First-principles data

Formula, System, Theory, Remark, Net Rh growth per cycle (400 °C) [atoms/nm²]
thermal ALD cycle RhCl3 / purge / O2 / purge for Rh on Rh(111), "doses: 10 Pa for 2 s then 100 Pa for 10 s, with 5 s purges", a mean-field microkinetic model on rev-vdW-DF2 (worse than guessing on published processes), "this model missed its lab check; by-products leave only because the model's crowding weakens their binding; unlimited, CVD-like growth from an endless supply of gas, with solid RhO2 favoured; growth may be false, as a reactant would probably just condense", 29